Q: What does MS-PBEl give for Nb substituting for Sb in Pd2SbTe3 (space group P-3) (1 in 6)?
A: The density of states within about 0.4 eV of the Fermi energy is 0.511 states/eV per atom.

Task: estimate the r2SCAN+D3(BJ) result for a (100) slab of F1 Nb1 O3 Rb2 (space group I4mm) (4.0 Å thick).
Answer: γ_surf 0.59 J m⁻²

Q: What does HSE06 hybrid DFT give for monoclinic Sc2O3?
A: The calculated largest energy gap near the Fermi level is 5.240 eV and the calculated energy gap between occupied and unoccupied states is 5.240 eV.
When Sc2O3 (bixbyite, Ia-3) is measured, the band gap is 6.3 eV.

Task: estimate the HSE06 hybrid DFT result for the (100) surface of NaO (space group Immm) (12.5 Å film).
Answer: IP 4.04 eV

Task: estimate the r2SCAN meta-GGA result for Se_Sc in wolframite-type ScTaO4 (site fraction 1/4) (remark: doubtful: the result may have an error that comes from the set-up or the analysis).
Answer: largest local magnetic moment (spin contribution) 0.262 μ_B

Q: What does GGA-PBEsol give for the (110) surface of NiAl4 (space group I4/mmm) (3.9 Å film)?
A: The workfunction is 4.50 eV.

Task: estimate the r2SCAN meta-GGA result for the (010) surface of CaBiO2Cl (space group P21/m) (8.2 Å film).
Answer: IP 6.04 eV

Q: What does GGA-PBEsol give for the (101) surface of CoCuSn4 (space group P4/mmm) (14.4 Å film)?
A: The density of states within about 0.2 eV of the Fermi energy is 0.497 states/eV per atom.

Q: What does SG4 give for Y6C3Br4Cl2 (space group P-1) (remark: doubtful: it includes the strain energy of another functional's geometry)?
A: The ΔHf is -1.43 eV/atom.

Q: What does r2SCAN+D3(BJ) give for a (110) slab of Pd1 Pt1 Te4 (space group C2/m) (11.9 Å thick)?
A: The density of states within about 0.2 eV of the Fermi energy is 0.418 states/eV per atom.

Task: estimate the r2SCAN meta-GGA result for Sb_S in Cs1 Ir1 S2 (space group P63/mmc) (site fraction 1/16).
Answer: lattice constant a 3.789 Å, c-axis lattice parameter 14.76 Å, mean distance between the dopant and its 3 nearest neighbours 2.560 Å and lattice volume change on a per-atom basis 2.612 %

Q: What does r2SCAN meta-GGA give for Ti_Al (site 2 of 2) in Al6 Ga1 P7 (space group R3) (site fraction 1/12)?
A: The calculated largest energy gap near the Fermi level is 1.136 eV and the calculated energy gap between occupied and unoccupied states is 0.444 eV.

Task: estimate the HSE06 hybrid DFT result for MgFeIr2 (space group Fm-3m) (remark: doubtful: it includes the strain energy of another functional's geometry).
Answer: ΔHf -0.42 eV/atom

Q: What does r2SCAN meta-GGA give for Hf_Ca (3-fold site) in Au2 Ca5 (space group P-1) (site fraction 1/20)?
A: The lattice constant a is 6.837 Å, the unit-cell edge length b is 7.679 Å, the c-axis lattice parameter is 8.915 Å, the mean distance between the dopant and its 3 nearest neighbours is 2.781 Å and the lattice volume change on a per-atom basis is -2.055 %.

Q: What does HSE06 hybrid DFT give for Cs3 Mn1 O3 (space group P1)?
A: The calculated largest energy gap near the Fermi level is 3.001 eV, the calculated energy gap between occupied and unoccupied states is 3.001 eV and the largest local magnetic moment (spin contribution) is 3.294 μ_B.

Q: What does vdW-DF-C09 give for a neutral Si vacancy in Ba2Ir2SnSi (space group P4mm) (24-atom cell, from the pure elements) (remark: doubtful: it includes the strain energy of another functional's geometry)?
A: The formation energy is 4.06 eV.

Q: What does DFT-LDA give for As_Fe (next to 4 Fe and 4 Si) in Fe3 Si1 (space group Fm-3m) (site fraction 1/24) (remark: doubtful: it includes the strain energy of another functional's geometry)?
A: The ΔE_sub is 2.84 eV.

Q: What does r2SCAN meta-GGA give for Mg2 Pt1 Sn1 (space group P4/mmm) (remark: doubtful)?
A: The density of states within about 0.2 eV of the Fermi energy is 0.291 states/eV per atom.

Q: What does DFT-LDA give for a (101) slab of Au2 In1 (space group I4/mcm) (6.8 Å thick)?
A: The workfunction is 4.67 eV.

Q: What does WC give for a (100) slab of Ag2 Al1 (space group P4/nmm) (5.7 Å thick) (remark: doubtful: it includes the strain energy of another functional's geometry)?
A: The γ_surf is 0.95 J m⁻².

Q: What does vdW-DF-cx give for neutral V_Pt in Ir1 Pt2 S6 (space group C2/m) (periodic cell with 27 atoms)?
A: The density of states within about 0.4 eV of the Fermi energy is 0.416 states/eV per atom.

Q: What does mBEEF give for Cl1 P1 Zn2 (space group I-42d)?
A: The conduction-band effective mass is 0.24 m_0.

Task: estimate the MACE-MPA-0 (machine-learned potential) result for neutral V_Ru in Co1 Ir2 Ru1 (space group I-4m2) (32-atom supercell, referenced to the pure elements).
Answer: formation energy 1.95 eV

Task: estimate the r2SCAN meta-GGA result for Mg2 S1 Te1 (space group Cm) (remark: doubtful).
Answer: reciprocal of the direction-averaged inverse hole effective mass 0.690 m_0